[r²SCAN] TaC (Fm-3m), under [100] uniaxial tensile stress (remark: past the first instability in r2SCAN): distance between the Ta-C neighbours that the load stretches most (at 5% tensile strain) = 2.342 Å